At the HSE06 hybrid DFT level, ordered Si0.5Ge1.5N2O (P1, No. 1) shows a theoretical band gap of 4.68 eV. According to r2SCAN meta-GGA, ordered Ta0.5Nb0.5B2 (Pmma, No. 51) (superlattice with a 2 + 2 repeat) has a phonon-limited resistivity at 300 K of 11.4 μΩ cm. At the HSE06 hybrid DFT level, LaNi3Cu2 (P6/mmm) (-2.4% biaxial strain in the (0001) plane) shows a theoretical band gap of 0.00 eV. Measurements on unstrained LaNi3Cu2 (Haucke compound, P6/mmm) find a band gap of 0 eV (a metal, no gap). At the HSE06 hybrid DFT level, Si4C3Ge (I-42m, No. 121) (+1% uniaxial deformation along [110], cell otherwise fixed) shows a mean distance to the nearest neighbour of 1.967 Å, a shortest distance from Si to its first shell of neighbours of 1.912 Å and a longest distance from Si to its first shell of neighbours of 1.974 Å. According to PET-MAD-S 1.6 (machine-learned potential), Cu2CdSnTe4 (I-42m, No. 121) (uniaxial strain ε = +1.5% along [100]) has an energy relative to the unstrained cell of 0.621 meV/atom and a uniaxial stress, positive in tension of 0.456 GPa. According to r2SCAN meta-GGA, In3Ga2P3Sb2 (R3m) (+3% uniaxial strain along [1-100]) has a lowest optical phonon at the zone centre (negative if imaginary) of 27.31 cm⁻¹. At the r2SCAN meta-GGA level, Ru3P2 (P-3m1, No. 164) shows a volume of 13.8 Å³/atom. At the CHGNet 0.3.0 (machine-learned potential) level, Rb2ScAgCl6 (Fm-3m, No. 225) (remark: without LO-TO splitting) shows a highest zone-center phonon frequency of 250 cm-1.